First-principles data

| Formula | Space group | Functional | Result |
|---|---|---|---|
| Zr₅Ga₂Sb | I4/mcm, no. 140 | r²SCAN | formation energy -0.7 eV per atom |
| Cs₂CdSnTe₄ | I4̄2m, no. 121 | r2SCAN+rVV10 | electron density of states mass 0.40 m_e; effective density of conduction states at 300 K 6.4e+18 per cm³; distance to the next conduction band 1.96 eV; hole mass 0.91 m_e; hole density of states mass 1.6 m_e; effective density of valence states at 300 K 5.2e+19 per cm³ |